1. cubic Zn3V (Pm-3m, No. 221): PET-OMAD-S (machine-learned potential) polycrystalline shear modulus in the Voigt-Reuss-Hill approximation 68.49 GPa, Hill-averaged Young's modulus 175.2 GPa, c11 196.4 GPa, c12 99.92 GPa, c44 86.62 GPa, ν_VRH 0.279